formula, space group, theory, remark, result
a-Zr0.6Si0.4O2/4H-SiC, -, DFT-r2SCAN, a learned potential made the glass, dielectric layer mass density 3.83 g/cm³; ion-clamped dielectric constant of the insulator 3.32
BP (110) covered by Os, -, DFT-r2SCAN, -, interfacial energy σ 2.53 J m-2
Fm-3m Mg2Si(111) on P-3m1 CaI2(0001), -, r2SCAN+rVV10, -, ideal work of separation 0.233 J m-2; minimum interfacial distance 3.17 Å; interfacial dipole shift 0.428 eV
intermetallic SrAuGa, No. 44, DFT-r2SCAN, -, shear modulus of elasticity 23 GPa; Young's modulus 61 GPa
monolayer PtSe2 on NiSi2(110), -, r2SCAN+rVV10 with HSE06 band edges, "this method failed a lab check: a barrier's change between two contacts, against spectra", n-type Schottky barrier 0.792 eV; p-type Schottky barrier 0.949 eV
Im-3m Na(100) on P-6m2 LiPd(10-10), -, r2SCAN+rVV10, -, minimum interfacial distance 2.66 Å
stack of two Nb2PdSe6 monolayers, -, r2SCAN+rVV10, -, kn 62.7 GPa/nm; interlayer sliding stiffness 22.1 GPa/nm; vertical distance between the layers' facing surface atoms 2.36 Å
orthorhombic Cu3Ge (100) covered by orthorhombic CaAg (010), -, r2SCAN+rVV10, -, ideal work of separation 1.78 J m-2; minimum interfacial distance 2.71 Å; ΔΦ (CaAg relative to Cu3Ge) -2.00 eV
P-4m2 HgCdTe2(001) [zincblende (100)] on P42/mnm MgF2(100), -, r2SCAN+rVV10 with HSE06 band edges, -, VBM of HgCdTe2 relative to MgF2 6.14 eV; CBM of HgCdTe2 relative to MgF2 -3.06 eV
"P63/mmc C(0001) on I4/mmm BaO2(001), fit 2", -, r2SCAN+rVV10, this method failed a lab check: work of separation, ideal work of separation 0.410 J m-2
intermetallic Zr2Ga3(100) surface, No. 43, DFT-r2SCAN, -, surface energy γ 1.6 J m-2
Fm-3m Al(100) on Fm-3m PbTe(100), -, r2SCAN+rVV10 with HSE06 band edges, this method failed a lab check: a barrier's change between two metals on one substrate, p-type Schottky barrier 0.616 eV
C2/m CuAl(001) on I4/mmm Pt2Si(100), -, r2SCAN+rVV10, -, ideal work of separation 3.01 J m-2; minimum interfacial distance 2.41 Å; ΔΦ (CuAl relative to Pt2Si) -1.39 eV
cubic GaN (110) covered by tetragonal Ta2B (101), -, r2SCAN+rVV10, this method failed a lab check: work of separation, ideal work of separation 3.70 J m-2
"Fm-3m Au(111) on Fm-3m Na2O(111), fit 2", -, r2SCAN+rVV10 with HSE06 band edges, this method failed a lab check: a barrier's change between two metals on one substrate, n-type Schottky barrier 2.63 eV; p-type Schottky barrier 0.967 eV
P63/mmc Nb4AlC3(0001) on Fm-3m TiN(100), -, r2SCAN+rVV10, -, ideal work of separation 2.55 J m-2; minimum interfacial distance 2.23 Å; ΔΦ (Nb4AlC3 relative to TiN) 1.83 eV
zirconium molybdenum phosphide (ZrMoP), No. 189, DFT-r2SCAN, -, total magnetic moment per atom 0.0 μB/atom
tetragonal Nb4N5 (100) contact to hexagonal InN (0001)A, -, r2SCAN+rVV10 with HSE06 band edges, this method failed a lab check: a barrier's change between two metals on one substrate, n-type Schottky barrier -0.785 eV; p-type Schottky barrier 1.47 eV
Cu (001) in contact with C-terminated ζ-Fe2N-type W2C (110), -, r2SCAN+rVV10, -, ideal work of separation 2.87 J m-2; interfacial work of adhesion (bounded above by 2γ of the metal) 2.87 J m-2; wetting angle θ 65.2 °; interface distance d_int 1.83 Å
β-Al1.25In0.25Ga0.5O3/β-Ga1.5Al0.5O3 heterojunction on β-Ga1.5Al0.5O3(010), -, a dielectric-dependent hybrid with spin–orbit coupling, this method failed a lab check: barrier for holes, VBM of β-Al1.25In0.25Ga0.5O3 relative to β-Ga1.5Al0.5O3 -0.186 eV
trigonal SiO2 (01-11) covered by orthorhombic CaNb2O4 (011), -, r2SCAN+rVV10, -, ideal work of separation 2.03 J m-2; minimum interfacial distance 1.58 Å; interfacial dipole shift -0.0286 eV
TiSi2-type RuAl2 (001) covered by hexagonal Mg (0001), -, r2SCAN+rVV10, this method failed a lab check: work of separation, ideal work of separation 2.09 J m-2
cubic BaSnO3 (100)/palmierite-type Ba3P2O8 (0001) heterostructure, -, r2SCAN+rVV10 with HSE06 band edges, -, VBM of BaSnO3 relative to Ba3P2O8 0.227 eV; CBM of BaSnO3 relative to Ba3P2O8 -4.25 eV
trigonal SnS2 (0001) covered by hexagonal Pm (0001), -, r2SCAN+rVV10, -, minimum interfacial distance 2.64 Å; interfacial dipole shift -2.65 eV
"cubic Cs2TeCl6 (100) covered by orthorhombic K2Se3 (010), lattice match 3", -, r2SCAN+rVV10, -, ideal work of separation 0.326 J m-2; minimum interfacial distance 3.00 Å; interfacial dipole shift 0.113 eV
orthorhombic W2C (010) contact to orthorhombic Y3GaO6 (110), -, r2SCAN+rVV10 with HSE06 band edges, this method failed a lab check: a barrier's change between two metals on one substrate, n-type Schottky barrier 1.37 eV; p-type Schottky barrier 4.06 eV
"cubic BaTe (100) covered by fcc Cu (110), lattice match 2", -, r2SCAN+rVV10, -, minimum interfacial distance 2.74 Å; interfacial dipole shift 1.71 eV
Rh (111) in contact with Ga2O3 (01−12) (corundum type), -, r2SCAN+rVV10, -, interface distance d_int 2.00 Å
hexagonal NiAs (10-11) covered by hexagonal Hf (10-10), -, r2SCAN+rVV10, -, ideal work of separation 4.15 J m-2; minimum interfacial distance 2.39 Å; ΔΦ (Hf relative to NiAs) -0.690 eV
trigonal MgO2H2 (0001)/hexagonal ZnO (10-10) heterostructure, -, r2SCAN+rVV10 with HSE06 band edges, -, VBM of MgO2H2 relative to ZnO -1.87 eV; CBM of MgO2H2 relative to ZnO 2.15 eV
Fm-3m Cs2TeCl6(100) on Fm-3m LiCl(100), -, r2SCAN+rVV10, -, ideal work of separation 0.174 J m-2; minimum interfacial distance 2.54 Å; interfacial dipole shift -0.453 eV
cubic LuNiSb (110) covered by hexagonal Sr (0001), -, r2SCAN+rVV10, this method failed a lab check: work of separation, ideal work of separation 1.45 J m-2